DFT results

Calculations on Fm-3m SrCl2(111) on R-3 CaPtF6(01-12) with r²SCAN+rVV10 with HSE06 band edges yield a valence offset (film less substrate) of 0.917 eV and a conduction offset (film less substrate) of 2.92 eV.